TaCl₅ on O-terminated TiN(111), with a full O layer occupying the next N layer's sites, coverage 1.08 per nm², intact by r²SCAN+rVV10 (remark: an idealized termination) -> net Bader charge on the adsorbate 0.01 e, work function change on adsorption -0.20 eV
Ni₂Si(001) surface in Pnma, outer planes as cut: Si/Ni/Ni/Si at depths of 0.0/0.4/1.2/1.6 Å, axes: 5.0 × 3.7 × 7.0 Å by r²SCAN+rVV10//rev-vdW-DF2 (remark: not checked against measurements) -> surface energy (at mid-range chemical potentials) 2.44 J/m²
layered hexagonal (held flat) GaN with Mg on 8.33% of the cation sites and Si on 8.33% of the cation sites, stress-free, one quasi-random Ga40Mg4Si4N48 cell by HSE06 on r²SCAN+rVV10 geometries (remark: not checked against measurements) -> energy relative to the wurtzite phase 443.5 meV per formula unit
gas-phase reaction Hf(NMe2)3(OH) → Hf(NMe2)2(OH) + NMe2 by CCSD(T)//PBE0-D3(BJ) (remark: not checked against measurements) -> bond dissociation enthalpy at 298 K 392.9 kJ/mol